Simulation summary

K2Pb2O3 (space group I213) by DFT (r2SCAN) → total magnetic moment per atom 0.00 μB/atom
FeAl (space group P4/mmm) by DFT (r2SCAN) → total magnetic moment per atom 0.00 μB/atom
ScZr3 (space group Pm-3m) by DFT (PBE) → total magnetic moment per atom 0.00 μB/atom
hexagonal BaPd$_2$ (space group P6/mmm, #191) by DFT (PBE) → total magnetic moment per atom 0.00 μB/atom
tetragonal Sr$_2$ZnGe$_2$OSe$_4$S$_2$ (space group P$\bar{4}$2$_1$m, #113) by DFT (r2SCAN) → total magnetic moment per atom 0.00 μB/atom
tetragonal Li$_4$Pd$_3$H$_3$ (space group P4/mmm, #123) by DFT (r2SCAN) → total magnetic moment per atom 0.00 μB/atom
Ag2SiSe3 (space group Cmc21) by r²SCAN+rVV10 → total magnetic moment per atom 0.00 μB/atom
Gd2CCl (space group R-3m) by DFT (r2SCAN) (remark: the magnetic order is undecided) → total magnetic moment per atom 3.66 μB/atom